First-principles data

the aqueous cleavage of the Si-O bond of Si(OSiH3)3-OH (a cluster model of SiO2) by HF2⁻ (3 further explicit waters, etchant at 1 mol/L, associative path) was studied in r2SCAN-D4/SMD//B3LYP-D4 (remark: this method missed its lab check), where its maximum Gibbs energy rise from the reactants or any minimum to a later transition state at 25 °C equals 43.7 kJ mol⁻¹ and its base-10 logarithm of the per-bond Eyring rate in s⁻¹ at 25 °C and an etchant concentration of 1 mol L⁻¹ equals 5.1.
the aqueous cleavage of the Zn-O bond of Zn(OH)(H2O)2-OSn(OH)3 (a cluster model of an oxide of In, Ga, Zn or Sn, such as IGZO or ITO) by F⁻ (3 additional explicit water molecules, 1 M etchant, pathway in which the metal first binds the incoming group) was studied in r2SCAN-D4/SMD//B3LYP-D4 (remark: this method missed its lab check; the metal has fewer neighbors than in many solids, so may react far more easily than its film; the metal may hold too few waters; ωB97M-V's barriers on metals are below measured ones; forms with a further bridge, which can be much lower, were left out), where its maximum Gibbs energy rise from the reactants or any minimum to a later transition state at 25 °C equals 35.5 kJ mol⁻¹ and its base-10 logarithm of the per-bond Eyring rate in s⁻¹ at 25 °C and an etchant concentration of 1 mol L⁻¹ equals 6.6.
Within ωB97M-V/C-PCM//B3LYP-D4, the aqueous cleavage of the Si-C bond of Si(CH3)2(OH)-CH3 (a cluster model of a low-k organosilicate) by OH⁻ (3 further explicit waters, etchant at 1 mol/L, an alternative to the lowest path found, associative path) (remark: this method missed its lab check) is found to have a maximum Gibbs energy rise from the reactants or any minimum to a later transition state at 25 °C of 140.1 kJ mol⁻¹.
the aqueous cleavage of the Si-O bond of Si(OH)-O at a corner of the cage Si4O6, whose other corners bear H (a cluster model of SiO2) by acid hydrolysis with H3O⁺ (associative attack at 1 molar etchant, with 3 more water molecules included explicitly) was studied in PBE0-D3(BJ)/SMD//B3LYP-D4 (remark: this method missed its lab check; probably too high, as the hydronium must stay beside the bond), where its maximum Gibbs energy rise from the reactants or any minimum to a later transition state at 25 °C equals 68.6 kJ mol⁻¹ and its base-10 logarithm of the per-bond Eyring rate in s⁻¹ at 25 °C and an etchant concentration of 1 mol L⁻¹ equals 0.8.
the aqueous cleavage of the Sn-O bond of Sn(OH)3-OSn(OH)3 (a cluster model of SnO2) by F⁻ (3 further explicit waters, etchant at 1 mol/L, a path on which the metal first binds the new group) was studied in LC-ωPBE-D3(BJ)/SMD//B3LYP-D4 (remark: this method missed its lab check; another path, with a much lower barrier, may be taken instead; the metal has fewer neighbors than in many solids, so may react far more easily than its film; the metal may hold too few waters; ωB97M-V's barriers on metals are below measured ones; forms with a further bridge, which can be much lower, were left out), where its maximum Gibbs energy rise from the reactants or any minimum to a later transition state at 25 °C equals 39.8 kJ mol⁻¹ and its base-10 logarithm of the per-bond Eyring rate in s⁻¹ at 25 °C and an etchant concentration of 1 mol L⁻¹ equals 5.8.
the water-induced splitting of the Si–N linkage of Si(NH2)3-NHSiH3 (a molecular model of silicon nitride) in aqueous media (in neat water with 3 additional explicit waters, associative route) was studied in DLPNO-CCSD(T)/CBS//B3LYP-D4 plus ωB97M-V/SMD solvation (remark: this method missed its lab check; ωB97M-V's Si-N barriers are far below those from measured etch rates), where its maximum Gibbs energy rise from the reactants or any minimum to a later transition state at 25 °C equals 85.9 kJ mol⁻¹ and its lg(k/s⁻¹) per bond from Eyring theory in pure H2O at 25 °C equals -2.3.
Within ωB97M-V/SMD//B3LYP-D4, Si(CH3)3–NHSiH3 + H2O (aqueous Si–N cleavage assisted by H3PO4, SiCN cluster model) (3 additional explicit waters, etchant concentration 1 mol/L, associative mechanism, alternative to the lowest-energy path located) (remark: this method missed its lab check; ωB97M-V's Si-N barriers are far below those from measured etch rates) is found to have a maximum Gibbs energy rise from the reactants or any minimum to a later transition state at 25 °C of 49.7 kJ mol⁻¹.
F⁻ attack on Si(OH)2F-H in water with cleavage of the Si–H bond (3 additional explicit waters, etchant concentration 1 mol/L, associative mechanism, alternative to the lowest-energy path located) was studied in r2SCAN-D4/SMD//B3LYP-D4 (remark: this method missed its lab check), where its maximum Gibbs energy rise from the reactants or any minimum to a later transition state at 25 °C equals 66.0 kJ mol⁻¹.
the aqueous oxidation of the Si-Sn bond of SiF3-SnH3 (a cluster model of SiGeSn) by peracetic acid (3 further explicit waters, etchant at 1 mol/L, multistep oxidation) was studied in LC-ωPBE-D3(BJ)/SMD//B3LYP-D4 (remark: this method missed its lab check), where its maximum Gibbs energy rise from the reactants or any minimum to a later transition state at 25 °C equals 54.6 kJ mol⁻¹ and its base-10 logarithm of the per-bond Eyring rate in s⁻¹ at 25 °C and an etchant concentration of 1 mol L⁻¹ equals 3.2.
the aqueous cleavage of the Si-N bond of Si(NH2)3-NHSiH3 (a cluster model of silicon nitride) by water (helped by NH3) (3 further explicit waters, etchant at 1 mol/L, associative path) was studied in ωB97M-V/SMD//B3LYP-D4 (remark: this method missed its lab check; ωB97M-V's Si-N barriers are far below those from measured etch rates), where its maximum Gibbs energy rise from the reactants or any minimum to a later transition state at 25 °C equals 69.9 kJ mol⁻¹, its base-10 logarithm of the per-bond Eyring rate in s⁻¹ at 25 °C and an etchant concentration of 1 mol L⁻¹ equals 0.5 and its log10 of the bimolecular Eyring rate constant per bond (L mol⁻¹ s⁻¹, 25 °C, dilute limit) equals 0.5.
Within DLPNO-CCSD(T)/CBS//B3LYP-D4 plus ωB97M-V/SMD solvation, the aqueous oxidation of the Si-Si bond of Si(SiH3)F2-SiH3 (a cluster model of silicon) by Cl2 (3 further explicit waters, etchant at 1 mol/L, an alternative to the lowest path found, one-step oxidation) (remark: this method missed its lab check) is found to have a maximum Gibbs energy rise from the reactants or any minimum to a later transition state at 25 °C of 81.6 kJ mol⁻¹.
the aqueous-phase Si-O bond-breaking reaction between the HF2⁻ anion and Si(OH)2F-OH (associative attack at 1 molar etchant, with 3 more water molecules included explicitly) was studied in LC-ωPBE-D3(BJ)/SMD//B3LYP-D4 (remark: this method missed its lab check), where its maximum Gibbs energy rise from the reactants or any minimum to a later transition state at 25 °C equals 36.0 kJ mol⁻¹ and its base-10 logarithm of the per-bond Eyring rate in s⁻¹ at 25 °C and an etchant concentration of 1 mol L⁻¹ equals 6.5.